Calculated properties

1. LiZnCl3, neutral vacancy on the chlorine sublattice (2-fold site) in a sheet, 40-atom cell: SCAN+rVV10 net spin moment of the cell 1 μB, largest spin moment on one atom 0.147 μB
2. TiS3 (P21/m, no. 11), ruthenium dopant on a titanium site, 1 in 8: r2SCAN+rVV10 lattice constant a 5.059 Å, lattice constant b 3.375 Å, lattice constant c 8.881 Å, mean distance from the doped site to its 8 nearest neighbours 2.527 Å, change in volume per atom 1.169 %
3. SrPtPdO6 (P312, no. 149), (11-20) surface plane, 5.2 Å film: r²SCAN electron affinity 5.9 eV
4. LiFeHfTiO6 (R3, no. 146): GGA-PBEsol volume 11 Å³/atom